Calculated properties

compound  space group  system  method  remark  result
4H-SiC(0001) with all other sites capped by H  -  reaction CH3* → CH2* + H* (decomposition of an adsorbed fragment; the group's H moves to a surface Si atom that is two bonds from its site) at two neighbouring top atoms (Si-CH3 and bare Si), surface supercell of 0.98 nm²  ωB97M-V//r2SCAN+rVV10  r2SCAN+rVV10 missed its lab check on barriers  energy barrier 1.48 eV; activation energy of the reverse reaction 1.00 eV
interstitial O in a stack of monoclinic HfO2(010) between Mo(110) electrodes with 5.6 more O per nm²  -  inside the monoclinic HfO2 film, 10.1 Å off the outer plane of electrode atoms at interface no. 1, 9.4×10¹³ defects per square centimeter  r²SCAN  one site in one model; the defect moves or rebonds away from this site  charge state adopted at the electrode's Fermi energy -2 e; defect-induced gain in Bader electrons of the electrode -0.78; q_B(O), the net Bader charge -1.32 e; minimum bond length at the O atom (O–Hf bond) 2.03 Å
clean (100) surface of TiC  -  etch step NF3(g) → F (on 1 Ti) + NF2 (on 1 Ti) (NF3 breaking its N-F bond), cell area 1.21 nm²  RPBE//r2SCAN+rVV10  not checked against measurements; a structure isn't fully relaxed; the path was followed in a higher electronic state  E_a from the adsorbed state 0.10 eV; E_TS − E_separated reactants 0.27 eV; activation energy of the reverse reaction 1.60 eV; overall energy barrier (largest energy rise from any state to any later state) 0.27 eV
bimolecular step Ta(CH3CH(CH2)CH3)I4_ads + H_ads → TaI4_ads + CH3CH(CH3)CH3_ads on the Al-terminated Al3Ta(110) slab  -  -  RPBE//rev-vdW-DF2  -  reaction barrier referenced to the separately adsorbed reactants 0.30 eV
(EtCp)Rh(COD)/CH3CH2I/H2 thermal ALD process for Rh on Rh(111)  -  doses: 10 Pa for 2 s then 100 Pa for 10 s then 100 Pa for 10 s, with 5 s purges, cod: 1,5-cyclooctadiene  a mean-field microkinetic model on r2SCAN+rVV10//rev-vdW-DF2 (worse than guessing on published processes)  this model missed its lab check; the model has no sink for the precursor's carbon, so any that stays limits growth; the slab's lower magnetic state isn't used  low-temperature edge of the ALD window for temperatures scanned from 50 to 400 °C 300 °C
regular-density glassy SiO2 (structure created by bond switching)  -  reaction Si-O + NH3 → Si-NH2 + H-O of one molecule with one Si-O bond, attack on Si bonded to 4 O, cleaving one typical 1.61 Å bond to O that bridges 2 Si at 146°  rev-vdW-DF2 on r2SCAN+rVV10 geometries  not checked against measurements; the glass is a bond-switching model; other bonds change too  initial-state energy (molecule next to the bond) referenced to the free gas and the bare glass 0.00 eV
amorphous SiOCN containing 11 atomic percent hydrogen (modeled as Si40O40N18C10H14)  -  one HCl molecule  transition-state theory on r2SCAN+rVV10  not checked against measurements; the glass is a bond-switching model; for the intact gas, which may also react with the glass; uncertain by an order of magnitude or more; a real film may be far more permeable  decadic logarithm of the gas permeability coefficient in mol/(m s Pa), low-concentration limit, 200 °C, median of 5 model cells -27.4; decadic logarithm of the gas permeability coefficient in mol/(m s Pa), low-concentration limit, 400 °C, median of 5 model cells -23.8
amorphous indium gallium zinc oxide with an atomic ratio of In:Ga:Zn = 5:1:3  -  O atom (bonded to 2 In and 1 Ga at 1.86 to 2.24 Å), pristine, quenched model 2  r2SCAN with semicore states  such values missed their lab check; a learned potential made the glass  ¹⁷O C_Q 4.37 MHz
the fifth transition state in the aqueous cleavage of the Ge-O bond of GeF3-OGe(OH)3 (a cluster model of GeO2) by H2O2 (keeping its O-O bond)  -  3 further explicit waters, etchant at 1 mol/L, associative path; at this point: H transfer  ωB97M-V/SMD//B3LYP-D4  -  Wiberg bond index (WBI) for the Ge-O bond to the departing group 0.40; partial charge on the central Ge from IAO population analysis 1.81 e; q_IAO(leaving O) -0.78 e
amorphous In2O3 with one added water molecule (intact or forming two hydroxyl groups)  -  at a site beside a void where it rests at charge 0 as two hydroxyls, with O bonded to In at 2.15 Å, In at 2.17 Å, In at 2.19 Å, and O bonded to In at 2.14 Å, In at 2.17 Å, Fermi level at the conduction band minimum, against water vapour  HISS  a learned potential made the glass; not checked against measurements, and a related check on crystals missed; without dispersion; one site in one model  formation energy in charge state 0 -1.02 eV
O-site N in amorphous In-Zn mixed oxide ([In]:[Zn] = 5:1)  -  O site, first coordination shell in the undefected structure: 2 Zn (1.87, 1.91 Å) + 1 In (2.03 Å)  HISS  a learned potential made the glass; not checked against measurements, and a related check on crystals missed; a single hole may be bound too weakly; one site in one model  effective electron correlation energy (U) 0.48 eV
H_i close to the Si(001)–HfO2 boundary  -  0.3 Å into the Si from interface 1, the upper (001) face of Si against HfO2, bonded to 1 O at charge +1, bonded to 2 Hf at charge -1, Fermi level at the VBM of Si, against H2 molecules  HISS  one site in one model; its depth differs with its charge; not checked against measurements  defect formation energy in charge state +1 -1.45 eV; defect formation energy in charge state -1 1.89 eV
gaseous Zr(C7H7)(C5H5) (C7H7 has SMILES C1=CC=C[CH-]C=C1)  -  from the crystal with space group Pnma, 4 formula units per primitive cell  rev-vdW-DF2  -  electric dipole moment 1.84 D; mean Zr-C bond length 2.414 Å
gaseous Si(vinyl)3  -  name: trivinylsilicon  ωB97X-D3(BJ)  -  r(Si-C) (center to ligand) 1.847 Å; C-Si-C bond angle 114 degrees
indium gallium zinc oxide InGaZnO4  P2/m, monoclinic  zinc vacancy next to hafnium incorporated on the indium sublattice, Ga and Zn ordered in rows, charge 0, spin 1/2, on the In site with 6 O at a mean 2.19 Å, about C1 symmetry, nucleus: O with 1 Hf at 2.00 Å and 2 In at 2.11 Å, 3.06 Å from the atom with the most spin  HSE  this charge is never the stable one  isotropic ¹⁷O HFCC -6.48 MHz; oxygen-17 anisotropic hyperfine constant b, defined by A∥ = a + 2b -4.17 MHz; N↑ − N↓ in the atom's Voronoi cell 0.022 electrons; PAW-sphere s spin population of the atom 0.001 electrons; local p-channel spin population (PAW-sphere projection) 0.020 electrons
wurtzite AlN  P63mc  O on N's site, charge +1, atom: N with 4 Al at 1.87 to 1.91 Å, 3.1 Å from the defect  r²SCAN  -  net Bader charge on N in the ground state -2.39 e; Bader charge difference Δq of N (defective minus pristine crystal) 0.01 e